First-principles data

With DFT (PBEsol), we obtain for Al10Cu2MoW3 (P4/mmm) a formation energy from the elements of -0.17 eV/atom.
With DFT (PBEsol), we obtain for wolframite indium tantalate (P2/c) a shortest In–neighbor distance in the first coordination shell of 2.132 Å and a longest In–X distance (X = first-shell neighbor) of 2.228 Å.
With SevenNet-l3i5 (machine-learned potential), we obtain for VZnCd2In3 (C2/m) a mean atomic volume of 22.5 A^3/atom.
With vdW-DF2, we obtain for Cr2GeMo (Ama2) a density of electronic states g(E) within roughly 0.2 eV on either side of the Fermi level of 0.723 states/eV per atom.
Calculations on C4H14F2CoN2O6 (P2_1/c) with PET-OMat-S (machine-learned potential) yield an arithmetic mean of the Voigt and Reuss shear moduli of 5.50 GPa, an isotropic Young's modulus in the Voigt–Reuss–Hill (VRH) scheme of 14.53 GPa, a Poisson's ratio (Hill) of 0.321, a longitudinal sound speed in the polycrystalline material of 3.435 km s⁻¹, a speed of sound (shear waves, polycrystal) of 1.763 km s⁻¹ and a Debye characteristic temperature from elastic data of 280.9 K.
Calculations on C28H20F4N6 (P2_1/m) with r²SCAN+D3(BJ) (remark: doubtful: the cell isn't fully relaxed) yield a lowest zone-center optical phonon frequency (negative if imaginary) of 23.86 cm⁻¹.
Calculations on CdLa2NiO6 (R3) (R3 configuration, 43% heteroatomic pairs) with DFT (PBEsol) yield a mean atomic volume of 12.7 A^3/atom.
Calculations on Se8TaZr3 (R-3m) with hybrid DFT (HSE06) yield a density of electronic states g(E) within roughly 0.4 eV on either side of the Fermi level of 0.281 states/eV per atom.
Calculations on MnFe11Ir4 (Pm-3m) (-0.8% biaxial strain in the (001) plane) with PET-OMat-S (machine-learned potential) yield a strain energy of 1.175 meV/atom and an average of the two in-plane principal stresses (tension taken as positive) of -1.833 GPa.
Calculations on Au6Bi3SbSn2 (Amm2) (+1.6% strain along [001], no Poisson relaxation) with HSE12 yield a calculated electronic band gap of 0.00 eV.
With DFT (r2SCAN), we obtain for AlO4W (I4_1/a) a formation energy from the elements of -2.60 eV/atom.
Calculations on Li10O9Zn4 (P4_2/nmc) with r²SCAN+D3(BJ)-ATM yield a calculated direct gap E_g,dir of 2.985 eV.